[vdW-DF-cx] tetragonal ZrCuPb2 (#129): volume = 21.5 Å³/atom
[DFT (LDA)] tetragonal YSc2InN4 (#119), -3% uniaxial strain along [001]: volume = 11.9 Å³/atom
[DFT-PBE] tetragonal TiO2 (#137): energy of formation = -2.92 eV/atom; vs measured: TiO2 (phase not stated): formation enthalpy = -944.1 kJ/mol, or -3.262 eV/atom (298 K)
[DFT-PBEsol] rhombohedral Co3PdSi4 (#146), at 4 GPa: density of states within about 0.2 eV of the Fermi level = 0.415 states/eV per atom
[r²SCAN+rVV10] cubic MnCrTi2 (#225) (remark: doubtful: it includes the strain energy of another functional's geometry): energy of formation = 0.15 eV/atom
[DFT-PBEsol] tetragonal In5GaBi6 (#115), -1.5% biaxial strain in the (100) plane: mean in-plane stress, positive in tension = -0.822 GPa
[DFT (r2SCAN)] trigonal Ga2AlN3 (#156), P3m1 order with 17% unlike pairs: energy relative to the P3m1 order with 33% unlike pairs = -0.692 meV/atom
[DFT-PBE] TiSiO4 (P-421m): energy of formation = -2.76 eV/atom
[optB88-vdW] hexagonal Li6CuGa (#187): density of states within about 0.2 eV of the Fermi level = 0.384 states/eV per atom
[SCAN] CsAuO (Cmcm): calculated smallest direct gap = 1.879 eV
[DFT (LDA)] trigonal Nb2WReS8 (#156) (remark: doubtful: it includes the strain energy of another functional's geometry): energy of formation = -0.98 eV/atom
[DFT (LDA)] monoclinic Ga3Al3Sb3Bi2As (#8): mean electron mass = 0.02 m_e
[DFT-PBE] HfPtS2Te2 (Cm): calculated band gap = 0.00 eV
[SCAN] GeBi2Te4, sheet (remark: doubtful): ionization energy = 4.78 eV
[HSE06+D3(BJ)] orthorhombic InAl3As3Sb (#46), on the lattice of GaAl3As3Sb: calculated smallest direct gap = 1.541 eV
[DFT (r2SCAN)] rhombohedral Hf2Zr3CN4 (#166), -0.5% biaxial strain in the (0001) plane: strain normal to the (0001) plane = 0.398 %
[PET-OMAD-S (machine-learned potential)] trigonal CaMg2Sb2 (#164): bulk modulus = 40 GPa
[DFT (r2SCAN)] tetragonal HfZrO4 (#115), -1.5% biaxial strain in the (100) plane: volume = 11.0 Å³/atom
[DFT (r2SCAN)] 15R-SiC (#160), +1% biaxial strain in the (0001) plane, other dimensions held: mean distance to the nearest neighbour = 1.895 Å, shortest distance from C to its first shell of neighbours = 1.892 Å, longest distance from C to its first shell of neighbours = 1.901 Å
[DFT (r2SCAN)] monoclinic Si2GeC (#8), +2% uniaxial strain along [010]: density of states within about 0.2 eV of the Fermi level = 0.134 states/eV per atom
[SevenNet-l3i5 (machine-learned potential)] orthorhombic In2GaAlSb4 (#25), +2% biaxial strain in the (001) plane, other dimensions held: energy relative to the unstrained cell = 6.563 meV/atom, mean in-plane stress, positive in tension = 1.528 GPa
[DFT-PBE] monoclinic Sc5AlN6 (#12), -2% biaxial strain in the (001) plane: lattice constant a = 13.48 Å, lattice constant b = 3.089 Å, lattice constant c = 6.346 Å, density = 4.329 g/cm³, mean distance to the nearest neighbour = 2.158 Å, shortest distance from N to its first shell of neighbours = 2.125 Å
[WC] orthorhombic TaRu3O8 (#65) (remark: doubtful: it includes the strain energy of another functional's geometry): energy of formation = -1.55 eV/atom
[LAK] GaB2N2P (P3m1): calculated band gap = 1.16 eV
[DFT-PBE] orthorhombic Sc3InN4 (#69): calculated band gap = 0.71 eV
[hybrid DFT (HSE06)] trigonal AgCuCl2 (#156), +3.6% biaxial strain in the (0001) plane: calculated band gap = 2.12 eV
[DFT-PBE] D022 NbAl3 (remark: without LO-TO splitting): top optical phonon = 350 cm-1
[SevenNet-0 (machine-learned potential)] hcp Ni: lowest optical phonon at the zone centre (negative if imaginary) = 140.8 cm⁻¹
[DFT-PBE] trigonal Ga3Al2InN3P3 (#157), +1.5% biaxial strain in the (11-20) plane: calculated band gap = 0.00 eV
[DFT-PBE] CoNi4Cu5 (P-6m2), -2.25% biaxial strain in the (0001) plane (remark: doubtful): volume = 11.0 Å³/atom
[SevenNet-l3i5 (machine-learned potential)] BaHgO2 (R-3m): elastic constant C44 = 2.82 GPa
[DFT-PBEsol] tetragonal Nb5Ge3: density of states within about 0.4 eV of the Fermi level = 0.556 states/eV per atom